amorphous In-Ga-Zn oxide (In:Ga:Zn = 1:3:2), O atom (bonded to 1 Ga and 3 Zn; 3.65 Å from the defect) at an O vacancy (charge 0; the missing O was bonded to 2 Ga and 1 Zn; nearest metals Ga at 1.5 Å, Ga at 1.6 Å, Zn at 1.9 Å, Ga at 3.5 Å and Zn at 3.5 Å); r²SCAN (remark: such values missed their lab check; a learned potential made the glass); quadrupole coupling C_Q of ¹⁷O 4.05 MHz; field-gradient asymmetry η 0.37
clean InP(110) surface after uptake of 2.7 Br atoms/nm², 1.47 nm² surface cell; HSE06//r2SCAN+rVV10 (remark: a rebuilt layer, which a real surface needn't reach; r2SCAN+rVV10 missed its lab check on level shifts); shift of the vacuum level from the unmodified surface (against the potential deep in the slab) 0.94 eV
α-cristobalite SiO2(101) with 4.9 single silanols per nm², band of the rock of CH3 bonded to N (mixed with the antisymmetric deformation of CH3 bonded to N; the 2nd highest in wavenumber of 4 such; one mode per cell) at the reacting site after the step O-H* + SiMe2(NMe2)2 → O-SiMe(NMe2)2* + CH4, 1.6 nm² cell; PBEsol (remark: not checked against measurements; the product may have lower forms); infrared intensity (per cell, field normal to the surface) 0.4 km/mol
a C vacancy near the interface of SiO2 on the polar faces of 4H-SiC (model 3), 3.2 Å into the 4H-SiC from interface 2, the C face, (000-1), of 4H-SiC against SiO2, at a site bonded to 4 Si; HSE06 (remark: one site in one model; a metastable level; a nearby site is lower; a lower state of another sort isn't counted; includes a wider rearrangement of the stack; involves a charge that breaks a bond of the interface's own; this method missed its lab check; includes rebonding); vertical level above valence band of 4H-SiC (charge +1 to 0) 2.15 eV; relaxation energy after the vertical transition (charge +1 to 0) 1.08 eV; vertical level above valence band of 4H-SiC (charge 0 to +1) 0.32 eV; relaxation energy after the vertical transition (charge 0 to +1) 0.75 eV; mass-weighted displacement ΔQ between the charge states (+1/0) 11.2 amu^½ Å
bare C54-TiSi2(001), N atom (bonded to 2 C and Ta) of intact adsorbed Ta(NtBu)(NEt2)3, coverage 0.64 per nm²; PBEsol ΔSCF on r2SCAN+rVV10 geometries (remark: not checked against measurements; the thin slab distorts; the surface is metastable, as it has a lower form; partly dissociated, with a bond stretched by over 18%; at best metastable, as a reacted form is lower; a bond of the surface opens; a charge-transfer final state, so the main line may lie higher); core-level N 1s binding-energy shift (relative to N bonded to 2 C and Ta in gaseous Ta(NtBu)(NEt2)3, after adding the adsorbate-free surface's work function) -0.98 eV
amorphous In-Ga-Zn oxide (In:Ga:Zn = 2:3:1), O atom (bonded to 3 In and 1 Ga at 1.90 to 2.38 Å), defect-free, quenched sample 5; r2SCAN with semicore states (remark: such values missed their lab check; a learned potential made the glass); quadrupole coupling C_Q of ¹⁷O -2.69 MHz
amorphous GaZnO_x (Ga/Zn = 1/1), O atom (neighbours Ga at 1.84 Å (which has 4 O), Zn at 1.93 Å (4 O), Zn at 2.12 Å (4 O), Zn at 2.20 Å (4 O)), no defects, quench #8, broadening = 1 eV, energy calibrated to expt. ZnO peak; LAK with a full core hole on r2SCAN geometries (remark: such values missed their lab check; a learned potential made the glass); onset of the O K-edge absorption (where the cross-section reaches 0.25 Mb) 532.45 eV; centroid of the O K-edge absorption (over 528 to 548 eV) 538.47 eV; peak energy of the O K-edge absorption (1st of 2 peaks) 534.9 eV; peak energy of the O K-edge absorption (2nd of 2 peaks) 544.0 eV
sapphire (aluminum oxide), gallium–copper defect pair (Ga_Al–Cu_i), charge 0, spin 1/2, about C3 symmetry, nucleus: O with 3 Al at 1.80 to 1.90 Å and 1 Cu at 2.16 Å, 2.31 Å from the atom with the most spin, mean of 3 alike; r2SCAN on HSE06 geometries (remark: this charge is never the stable one; in a test radical the isotropic part was over 25% off the all-electron value); isotropic ¹⁷O hyperfine coupling a -146 MHz; axial ¹⁷O hyperfine coupling b (A∥ = a + 2b) -17.7 MHz
amorphous InGaO_x (In/Ga = 3/1), O atom (bonded to 2 In and 1 Ga at 1.83 to 2.15 Å), defect-free quenched configuration #8; LAK on r2SCAN geometries (remark: such values missed their lab check; a learned potential made the glass); quadrupole coupling C_Q of ¹⁷O 5.48 MHz
zinc-blende ZnS [F-43m, no. 216], lithium interstitial (Li_i); DD-RSH-CAM (remark: a lower state may be missing; this method missed its lab check); highest stable charge 1 e; lowest stable charge 0.00 e
4-atom Mn cluster on the bare RuO2(110) surface; PBEsol (remark: the slab's magnetism may be an artefact; the same calculation in r2SCAN+rVV10 missed its lab check; reactions weren't searched for, so a lower one may exist); energy of a form that breaks surface bonds, relative to the lowest intact form -1.21 eV
ZrSSe/SnS2 van der Waals bilayer in AbC CbA stacking, upper ZrSSe layer with S facing SnS2, Se facing vacuum and Zr in between, sites labeled bottom to top, uppercase for anions and lowercase for cations, strained to the same lattice parameter; optB86b-vdW (remark: not checked against measurements; sensitive to the choice of valence shells); energy relative to AbC AcB stacking 63.76 meV per unit cell; interlayer spacing between the facing atomic planes 3.545 Å
(2×1)-reconstructed Si(100) surface with each dimer atom capped by a single F, etch step (*Si)2SiF2 + Cl2(g) → (*Si)SiClF2 + *SiCl (Cl2 breaking the Si-Si back bond; once the site has reacted with 1 F2), 1.18 nm² surface cell; HSE06-D3(BJ)//r2SCAN+rVV10 with a CCSD(T) cluster correction (remark: r2SCAN+rVV10 missed its lab check on barriers; a lower path may exist; for an etchant aimed at that atom, though a free one may go elsewhere); activation barrier (from the adsorbed state) 1.16 eV; transition-state energy (relative to the separated reactants) 0.96 eV; overall barrier (largest rise from any state to a later one) 1.16 eV
reactant complex of the gas-phase ligand exchange Co(acac)2 + BCl3 → Co(acac)Cl + BCl2OC(CH3)(CHC(CH3)(O)), quartet; acac: acetylacetonate; ωB97X-D3(BJ); B-O distance (bond that the reaction forms) 2.59 Å; B-O Mayer bond order (bond that the reaction forms) 0.07
reactant-side complex (gas-phase ligand exchange, WH2(O)F2 + AlH3 → WH3(O)F + AlH2F), spin multiplicity 1; r2SCAN-D4//ωB97X-D3(BJ) (remark: not checked against measurements); enthalpy at 298 K relative to the separated reactants -160.1 kJ/mol
reactant complex of the gas-phase abstraction Al(CH3CH(CH3)O)(CH3)2 + CF3 → Al(CH3C(CH3)O)(CH3)2 + CHF3, 2S+1 = 2; PBE0-D3(BJ)//ωB97X-D3(BJ) (remark: not checked against measurements); enthalpy at 298 K relative to the separated reactants -12.2 kJ/mol